## TlRuBrCl6 (P1), 99Ru nuclear gamma resonance (NGR) spectrum
r2SCAN+rVV10 results
Ru isomer shift δ (vs. Ru metal): -0.36 mm/s
nuclear quadrupole coupling constant of ruthenium: 1.01 mm/s
zz component of the Ru electric-field-gradient tensor in its principal axis system: 13.0 ×10²¹ V/m²
ηQ(Ru): 0.21

## NaEuW2O8 (I-4)
HSE06 hybrid DFT results
computed electronic band gap: 3.11 eV

## CaLa12Ni6 (Im-3)
r2SCAN meta-GGA results
incompressibility K: 32.1 GPa

## RbZnInAs2 (C2/m)
r2SCAN+rVV10 results
magnitude of the Zn quadrupole coupling constant: 11.8 MHz
highest Zn NQR frequency: 3.37 MHz
zz component of the In electric-field-gradient tensor in its principal axis system: 15.2 ×10²¹ V/m²
ηQ(In): 0.11
magnitude of the In quadrupole coupling constant: 284 MHz
highest In NQR frequency: 47.2 MHz

## Hf5BN4 (I4/m)
r2SCAN meta-GGA results
remark: metallic, and in good metals electrons carry most of the heat
bulk/shear modulus ratio: 1.41
longitudinal speed of sound: 6.12 km/s
transverse sound velocity: 3.70 km/s
average sound velocity: 4.09 km/s
T_Debye: 531 K
minimum lattice contribution to the thermal conductivity: 1.4 W m⁻¹ K⁻¹

## Ag3SnP7 (P21/m)
r2SCAN meta-GGA results
elastic modulus c44: 30.8 GPa
elastic modulus c55: 28.1 GPa
elastic modulus c66: 45.7 GPa
elastic modulus c15: 13.1 GPa
elastic modulus c25: -10.8 GPa
elastic modulus c35: 2.9 GPa

## Cs(NH3)NH2 (Pnma)
r2SCAN meta-GGA results
effective mass of electrons along the crystallographic b axis: 0.39 mₑ
effective electron mass in the a direction: 0.42 mₑ
effective electron mass in the c direction: 0.47 mₑ

## Bi3GaSb2O11 (Pc)
r2SCAN meta-GGA results
non-SOC r2SCAN band gap: 3.44 eV

## Rb3As2Br9 (P-3m1)
r2SCAN with spin–orbit coupling results
spin splitting of the valence band: 0.00 meV
valence-band spin-splitting coefficient α: 0.00 eV Å
spin-splitting energy ΔE (CB): 0.00 meV
spin-splitting coefficient αCB: 0.00 eV Å

## Rh3InSnS2 (R-3m)
r2SCAN meta-GGA results
bulk/shear modulus ratio: 1.83
longitudinal speed of sound: 5.02 km/s
transverse sound velocity: 2.82 km/s
average sound velocity: 3.14 km/s
T_Debye: 358 K
minimum lattice contribution to the thermal conductivity: 0.87 W m⁻¹ K⁻¹

## Na3Pm2AcS6 (C2/m)
r2SCAN+rVV10 results
remark: 4f levels left out
computed smallest direct gap: 2.90 eV
computed SOC-corrected band gap: 2.65 eV
computed direct gap Eg,dir with spin-orbit coupling included: 2.86 eV

## Sr2GaGeP (P21/m)
r2SCAN+rVV10 results
magnitude of the Ge quadrupole coupling constant: 14.7 MHz
highest Ge NQR frequency: 2.25 MHz
zz component of the P electric-field-gradient tensor in its principal axis system: -5.09 ×10²¹ V/m²
ηQ(P): 0.88

## Na6IF12 (R-3)
r2SCAN meta-GGA results
magnetic moment per atom: 0.05 Bohr magnetons per atom

## SrSn2P2 (P-3m1)
r2SCAN+rVV10 results
electronic density of states at the Fermi level N(EF): 0.016 per eV per atom

## Ta3Cr (P4/mmm)
r2SCAN meta-GGA results
average Bader charge of Ta: 0.09 e
average Bader charge of Cr: -0.26 e

## ZnGa15 (P-6m2)
r2SCAN meta-GGA results
imaginary part of the interband dielectric function at 0.5 eV: 214
imaginary part of the interband dielectric function at 0.75 eV: 89
imaginary part of the interband dielectric function at 1 eV: 50
imaginary part of the interband dielectric function at 1.25 eV: 32
imaginary part of the interband dielectric function at 1.5 eV: 33
imaginary part of the interband dielectric function at 2 eV: 26